First-principles data

## P at the Σ5 (310)[001] symmetric tilt grain boundary in fcc Ir, interstitial, 1.07 solute atoms per nm²
DFT-r2SCAN results
d$_{min}$(P-Ir): 2.30 angstrom
Bader-analysis charge state of the phosphorus solute (negative = electrons gained): 0.28 e
expansion normal to the boundary relative to the clean boundary: 0.10 angstrom